DFT results

With HSE06 hybrid DFT, we obtain for Ga1 Mg1 Ni2 in Pm-3m a DOS within ~0.4 eV of EF of 0.407 states/eV per atom.
With BLYP, we obtain for Ni1 Pt3 Si8 in Pm-3m ((110) plane strained biaxially by +2.4%, remaining dimensions unchanged) a DOS within ~0.4 eV of EF of 0.346 states/eV per atom.
Calculations on In2 Pb3 S3 Te3 in R3m with HSE06 hybrid DFT yield a DOS within ~0.4 eV of EF of 0.213 states/eV per atom.
Calculations on PuAl3 in Pm-3m (+1.5% biaxial strain in the (001) plane) with r2SCAN+SOC yield a DOS within ~0.4 eV of EF of 0.947 states/eV per atom, a largest on-site spin moment of 4.971 Bohr magnetons and a magnitude of the largest atomic orbital magnetic moment of 1.556 Bohr magnetons.